DFT results

With PET-OMAD-S (machine-learned potential), we obtain for Cd6Be2Se5Te3 in P3m1, No. 156 (remark: without LO-TO splitting) a highest phonon wavenumber at q = 0 (without LO–TO splitting) of 517 cm^-1.